DFT-r2SCAN gives a neutral O vacancy (site 3 of 3) in NaCo5O3F5 (space group Cm) (28-atom cell) (remark: not the ground state) a net magnetic moment of the simulation cell (spin only) of 28.04 Bohr magnetons and a largest atomic spin magnetic moment of 2.541 Bohr magnetons.
DFT-r2SCAN gives a substitutional Zn impurity at the In site in tetragonal LiInO2 (space group No. 141) (1 in 8) a net magnetic moment of the simulation cell (spin only) of 1 Bohr magnetons and a largest atomic spin magnetic moment of 0.157 Bohr magnetons.
DFT-r2SCAN gives Sb substituting for Mg (next to 1 S and 3 Te) in Mg3S2Te (space group P3m1) (1 in 12) (remark: doubtful: the moment doesn't fit the electron count, so bands are partly filled on this k-mesh) a net magnetic moment of the simulation cell (spin only) of 0.666 Bohr magnetons and a largest atomic spin magnetic moment of 0.199 Bohr magnetons.
PBE+D3 gives Bi substituting for Si (site 2 of 2) in Si3GeO8 (space group Cmmm) (1 in 6) (remark: doubtful: the moment doesn't fit the electron count, so bands are partly filled on this k-mesh) a net magnetic moment of the simulation cell (spin only) of 0.749 Bohr magnetons and a largest atomic spin magnetic moment of 0.134 Bohr magnetons.
SCAN predicts that In substituting for Ge (site 6 of 8) in Ge2Si (space group P3m1) (12.5% In) (remark: doubtful) has a net magnetic moment of the simulation cell (spin only) of 0.144 Bohr magnetons and a largest atomic spin magnetic moment of 0.041 Bohr magnetons.
DFT (LDA) gives B substituting for Si (site 2 of 2) in Ge3Si3N8 (space group C2) (1 in 6) a net magnetic moment of the simulation cell (spin only) of 0.945 Bohr magnetons and a largest atomic spin magnetic moment of 0.089 Bohr magnetons.
PBE+D3(BJ) gives a neutral Ga antisite on the Te site (site 2 of 2) in trigonal InGa3Te2S2 (space group No. 156) (32-atom cell) (remark: doubtful: the moment doesn't fit the electron count, so bands are partly filled on this k-mesh) a net magnetic moment of the simulation cell (spin only) of 0.557 Bohr magnetons and a largest atomic spin magnetic moment of 0.104 Bohr magnetons.
DFT-PBEsol predicts that a neutral Mg vacancy in tetragonal Mg4AlNbO8 (space group No. 82) (28-atom cell) has a net magnetic moment of the simulation cell (spin only) of 2 Bohr magnetons and a largest atomic spin magnetic moment of 0.418 Bohr magnetons.
DFT-PBE gives Mn substituting for Zn in MgZnO2 (space group Pmn21) (1 in 8) a net magnetic moment of the simulation cell (spin only) of 5.001 Bohr magnetons and a largest atomic spin magnetic moment of 4.342 Bohr magnetons.
DFT-PBE predicts that a substitutional Ge impurity at the Sn site (6-fold site) in shandite Co3Sn2S2 (1 in 8) has a net magnetic moment of the simulation cell (spin only) of 4 Bohr magnetons and a largest atomic spin magnetic moment of 0.358 Bohr magnetons.
r2SCAN+D3(BJ)-ATM gives a neutral S antisite on the Au site (site 1 of 2) in monoclinic Au2SnS3 (space group No. 9) (36-atom cell) a net magnetic moment of the simulation cell (spin only) of 1 Bohr magnetons and a largest atomic spin magnetic moment of 0.130 Bohr magnetons.
DFT-PBE predicts that a neutral Ge vacancy (site 2 of 2) in monoclinic GeSi2N4 (space group No. 6) (28-atom cell) has a net magnetic moment of the simulation cell (spin only) of 4.001 Bohr magnetons.
DFT-PBEsol predicts that a substitutional N impurity at the O site (site 2 of 3) in orthorhombic TiGe3O8 (space group No. 65) (1 in 16) (remark: doubtful) has a net magnetic moment of the simulation cell (spin only) of 1 Bohr magnetons and a largest atomic spin magnetic moment of 0.308 Bohr magnetons.
DFT-r2SCAN predicts that a neutral Na vacancy in NaCrO2 (space group C2/m) (32-atom cell) (remark: doubtful) has a net magnetic moment of the simulation cell (spin only) of 0.056 Bohr magnetons and a largest atomic spin magnetic moment of 2.726 Bohr magnetons.
DFT-PBE gives a substitutional N impurity at the O site in tetragonal SiO2 (space group No. 141) (25% N) a net magnetic moment of the simulation cell (spin only) of 1 Bohr magnetons.
RPBE predicts that a neutral Sn vacancy (next to 6 S) in Sn4S7Se (space group R3m) (24-atom cell) (remark: doubtful: the moment doesn't fit the electron count, so bands are partly filled on this k-mesh) has a net magnetic moment of the simulation cell (spin only) of 3.366 Bohr magnetons and a largest atomic spin magnetic moment of 0.536 Bohr magnetons.
BLYP gives Nb substituting for Sn in CsRbSnI6 (space group F-43m) (1 in 4) (remark: doubtful: the moment doesn't fit the electron count, so bands are partly filled on this k-mesh) a net magnetic moment of the simulation cell (spin only) of 0.748 Bohr magnetons and a largest atomic spin magnetic moment of 0.394 Bohr magnetons.
DFT-PBEsol gives monoclinic Pb6Zr3Ti3O16Cl2 (space group No. 8) (middle pair) a net magnetic moment of the simulation cell (spin only) of 1.966 Bohr magnetons, a largest atomic spin magnetic moment of 0.525 Bohr magnetons and a pair interaction energy E_int (negative values indicate attraction) of -0.976 eV.
r2SCAN+rVV10 gives a neutral Mo vacancy in 3R-MoTe2 (36-atom cell) a net magnetic moment of the simulation cell (spin only) of 2 Bohr magnetons and a largest atomic spin magnetic moment of 0.380 Bohr magnetons.
PBE+D3(BJ) gives a neutral Br vacancy (next to 8 Br and 6 Cs) in tetragonal Cs6CdZnBr10 (space group No. 121) (36-atom cell) (remark: doubtful) a net magnetic moment of the simulation cell (spin only) of 0.500 Bohr magnetons and a largest atomic spin magnetic moment of 0.114 Bohr magnetons.
WC gives a substitutional Mn impurity at the Ga site (site 2 of 2) in trigonal YGa2N3 (space group No. 156) (1 in 8) a net magnetic moment of the simulation cell (spin only) of 4 Bohr magnetons and a largest atomic spin magnetic moment of 3.584 Bohr magnetons.
r2SCAN+D3(BJ)-ATM gives a neutral Al vacancy in WZ AlAs (72-atom cell) (remark: doubtful: the moment doesn't fit the electron count, so bands are partly filled on this k-mesh) a net magnetic moment of the simulation cell (spin only) of 1.5 Bohr magnetons and a largest atomic spin magnetic moment of 0.290 Bohr magnetons.
DFT-PBEsol predicts that a neutral Cl vacancy (site 2 of 2) in rhombohedral ordered KCl0.75Br0.25 (space group No. 166) (under +1% of biaxial strain in the (0001) plane ({111} on the underlying cubic axes), 32-atom cell) (remark: doubtful) has a net magnetic moment of the simulation cell (spin only) of 1 Bohr magnetons.
r2SCAN+rVV10 predicts that Mn substituting for Cr in CrF2 (space group P21/c) (under -1.2% of biaxial strain in the (100) plane, 1 in 12) has a net magnetic moment of the simulation cell (spin only) of 49 Bohr magnetons and a largest atomic spin magnetic moment of 4.165 Bohr magnetons.
PBE+D3 predicts that a neutral Zn vacancy (site 2 of 4) in trigonal MgCdZn4O6 (space group No. 156) (36-atom cell) (remark: doubtful: the moment doesn't fit the electron count, so bands are partly filled on this k-mesh) has a net magnetic moment of the simulation cell (spin only) of 1.724 Bohr magnetons and a largest atomic spin magnetic moment of 0.380 Bohr magnetons.
DFT-PBEsol predicts that Li substituting for Mg in dolomite-type MgCdC2O6 (space group R-3) (1 in 4) has a net magnetic moment of the simulation cell (spin only) of 0.999 Bohr magnetons and a largest atomic spin magnetic moment of 0.054 Bohr magnetons.
DFT-PBE predicts that C substituting for N (site 1 of 2) in β-Si3N4 (space group P63/m) (1 in 16) has a net magnetic moment of the simulation cell (spin only) of 1 Bohr magnetons and a largest atomic spin magnetic moment of 0.359 Bohr magnetons.
DFT-PBE predicts that a substitutional Cl impurity at the Se site in tetragonal MgSc2Se4 (space group No. 141) (1 in 16) (remark: doubtful) has a net magnetic moment of the simulation cell (spin only) of 0.003 Bohr magnetons and a largest atomic spin magnetic moment of 0.000 Bohr magnetons.
revTPSS gives a neutral Ga vacancy in GaAl3O6 (space group R3) (40-atom cell) a net magnetic moment of the simulation cell (spin only) of 3 Bohr magnetons and a largest atomic spin magnetic moment of 0.427 Bohr magnetons.
DFT-PBEsol predicts that Bi substituting for Se (next to 3 W) in WMoS3Se (space group P3m1) (25% Bi) (remark: doubtful) has a net magnetic moment of the simulation cell (spin only) of 0.240 Bohr magnetons and a largest atomic spin magnetic moment of 0.154 Bohr magnetons.
DFT-PBE predicts that a neutral Y vacancy (site 1 of 2) in Y2Sc3InN6 (space group Pm) (36-atom cell) (remark: doubtful: the moment doesn't fit the electron count, so bands are partly filled on this k-mesh) has a net magnetic moment of the simulation cell (spin only) of 0.750 Bohr magnetons and a largest atomic spin magnetic moment of 0.092 Bohr magnetons.
DFT-r2SCAN gives a substitutional vanadium impurity at the Zr site in cubic Ba2ZrTiO6 (space group No. 225) (1 in 4) a net magnetic moment of the simulation cell (spin only) of 1 Bohr magnetons and a largest atomic spin magnetic moment of 0.690 Bohr magnetons.